Calculated properties

* Pt3S2Se4 (C2/m), neutral S_i center, periodic cell with 27 atoms: GFN1-xTB (tight binding) density of states within about 0.4 eV of the Fermi energy 0.313 states/eV per atom